Simulation summary

amorphous 5:1:6 indium-gallium-zinc oxide, Zn atom (bonded to 4 O at 1.98 to 2.05 Å), defect-free, quenched sample 7; r2SCAN (remark: such values missed their lab check; a learned potential made the glass; the sign means little, as η is near 1); ⁶⁷Zn quadrupole coupling C_Q (eQV_zz/h): 13.7 MHz; quadrupolar asymmetry: 0.92
amorphous In-Ga-Zn oxide (In:Ga:Zn = 1:1:4), Zn atom (bonded to 4 O at 1.95 to 1.99 Å), defect-free, quenched sample 6; r2SCAN (remark: such values missed their lab check; a learned potential made the glass); ⁶⁷Zn quadrupole coupling C_Q (eQV_zz/h): 13.6 MHz; quadrupolar asymmetry: 0.34
a-GaZnO (Ga:Zn = 1:2), Zn atom (bonded to 3 O and 1 H; to 4 O without the defect; 1.62 Å from the defect) at interstitial H (charge -1; as H on metal; nearest metals Zn at 1.6 Å, Zn at 1.6 Å, Ga at 3.0 Å, Zn at 3.5 Å and Zn at 3.6 Å); LAK on r2SCAN geometries (remark: such values missed their lab check; a learned potential made the glass; usually not the lowest form at this charge; includes a lasting rearrangement of the glass); ⁶⁷Zn quadrupole coupling C_Q (eQV_zz/h): 34.3 MHz
a-GaZnO (Ga:Zn = 1:1), Zn atom (bonded to 4 O; 1.84 Å from the defect) at an O vacancy (charge +2; the missing O was bonded to 4 Zn; nearest metals Zn at 1.8 Å, Zn at 2.1 Å, Zn at 2.4 Å, Zn at 2.5 Å and Ga at 3.0 Å); LAK on r2SCAN geometries (remark: such values missed their lab check; a learned potential made the glass); ⁶⁷Zn quadrupole coupling C_Q (eQV_zz/h): 24.3 MHz